Computed values

According to LAK ΔSCF on r2SCAN geometries, a Zn atom (with a share of the trapped electrons; neighbours O at 2.02, 2.03 and 2.24 Å; nearest metal Zn at 2.45 Å; 3.75 Å from the defect) at interstitial H (charge -1; as a hydroxyl; nearest metals Ga at 2.4 Å, Zn at 2.6 Å, Zn at 2.7 Å, Zn at 2.8 Å and Zn at 2.8 Å) in amorphous Ga-Zn oxide (Ga:Zn = 1:5) (remark: not checked against measurements; a learned potential made the glass; metals trap two of the electrons, and in HSE06 such forms are almost never as stable as charge +1; includes a lasting rearrangement of the glass; without the cell's charged background, about 0.2 eV higher per unit of positive charge) has a zinc 2p core-level binding energy minus its mean value in the film without defects of -0.07 eV.
According to LAK ΔSCF on r2SCAN geometries, a Zn atom (neighbours O at 1.95, 1.98 and 2.05 Å; H at 1.70 Å; nearest metal In at 3.03 Å; 1.7 Å from the defect) at an O vacancy holding one H (charge -1; as H on metal; the missing O was bonded to 1 In and 3 Zn; nearest metals Zn at 1.5 Å, Zn at 1.9 Å, In at 2.2 Å, Zn at 2.7 Å and Zn at 2.9 Å) in amorphous In-Zn oxide (In:Zn = 1:3) (remark: not checked against measurements; a learned potential made the glass; it may ionize in a larger cell; metals trap two of the electrons, and in HSE06 such forms are almost never as stable as charge +1; without the cell's charged background, about 0.2 eV higher per unit of positive charge) has a zinc 2p core-level binding energy minus its mean value in the film without defects of 0.10 eV.
At the LAK ΔSCF on r2SCAN geometries level, a metal with a share of the trapped electrons at an O vacancy holding one H (charge -1; with two electrons trapped on metals) in a-Ga-Zn-O (cation ratio Ga:Zn = 1:1) (remark: not checked against measurements; a learned potential made the glass; without the cell's charged background, about 0.2 eV higher per unit of positive charge; some sites may ionize in a larger cell; some sites aren't minima in HSE06; some sites include a lasting rearrangement of the glass) shows an avg. ΔBE(Zn 2p) (23 Zn sites, vs. mean Zn BE of the defect-free film) of -0.12 eV, a min. ΔBE(Zn 2p) (23 Zn sites, vs. mean Zn BE of the defect-free film) of -0.72 eV, a maximum ΔE$_{B}$(Zn 2p) over 23 Zn-occupied sites, referenced to the mean for Zn in the defect-free film of 0.59 eV, a Zn 2p ⟨ΔE$_{b}$⟩ over the 4 sites with bonds to 2 O (zero at the mean Zn binding energy of the film without defects) of 0.30 eV and a Zn 2p ⟨ΔE$_{b}$⟩ over the 18 sites with bonds to 3 O (zero at the mean Zn binding energy of the film without defects) of -0.21 eV.
At the HSE06 ΔSCF on r2SCAN geometries level, a Zn atom (with a share of the trapped electrons; neighbours O at 1.99, 2.06 and 2.17 Å; nearest metal Zn at 2.43 Å; 1.6 Å from the defect) at an O vacancy with one H 2.4 Å away (charge -1; as H on metal; the missing O was bonded to 1 In and 2 Zn; the metals nearest to the vacant site are Zn at 1.5 Å, Zn at 1.6 Å, In at 2.4 Å, Zn at 2.8 Å and Zn at 2.9 Å) in a-In–Ga–Zn–O with cation ratio In:Ga:Zn = 5:1:6 (remark: not checked against measurements; a learned potential made the glass; it may ionize in a larger cell; metals trap two of the electrons, and in HSE06 such forms are almost never as stable as charge +1; without the cell's charged background, about 0.2 eV higher per unit of positive charge) shows a zinc 2p core-level binding energy minus its mean value in the film without defects of -0.24 eV.
According to HSE06 ΔSCF on r2SCAN geometries, a Zn atom (neighbours O at 1.93, 2.11, 2.14 and 2.48 Å; H at 1.64 Å; nearest metal Ga at 2.82 Å; 1.64 Å from the defect) at an O vacancy holding two H (charge 0; as two H on metals; the missing O was bonded to 3 In and 1 Zn; nearest metals Zn at 2.3 Å, In at 2.3 Å, In at 2.4 Å, In at 2.5 Å and In at 3.0 Å) in a-In–Ga–Zn–O with cation ratio In:Ga:Zn = 1:3:6 (remark: not checked against measurements; a learned potential made the glass) has a zinc 2p core-level binding energy minus its mean value in the film without defects of 0.31 eV.
At the HSE06 ΔSCF on r2SCAN geometries level, a Zn atom (neighbours O at 1.96, 2.12 and 2.15 Å; H at 1.78 Å; nearest metal Zn at 2.51 Å; 1.56 Å from the defect) at an O vacancy holding one H (charge -1; as H on metal; the missing O was bonded to 1 Ga and 3 Zn; nearest metals Zn at 1.6 Å, Zn at 1.8 Å, Ga at 1.9 Å, Zn at 2.0 Å and In at 3.4 Å) in amorphous InGaZnO4 (remark: not checked against measurements; a learned potential made the glass; metals trap two of the electrons, and in HSE06 such forms are almost never as stable as charge +1; without the cell's charged background, about 0.2 eV higher per unit of positive charge) shows a zinc 2p core-level binding energy minus its mean value in the film without defects of -0.01 eV.
According to HSE06 ΔSCF on r2SCAN geometries, a Zn atom (with a share of the trapped electrons; neighbours O at 1.91, 2.00 and 2.35 Å; nearest metal Zn at 2.31 Å; 2.58 Å from the defect) at interstitial H (charge -1; as a hydroxyl; nearest metals Ga at 2.5 Å, Zn at 2.5 Å, Zn at 2.5 Å, Zn at 2.6 Å and Ga at 2.7 Å) in amorphous Ga-Zn oxide (Ga:Zn = 2:1) (remark: not checked against measurements; a learned potential made the glass; metals trap two of the electrons; includes a lasting rearrangement of the glass; without the cell's charged background, about 0.2 eV higher per unit of positive charge) has a zinc 2p core-level binding energy minus its mean value in the film without defects of -0.72 eV.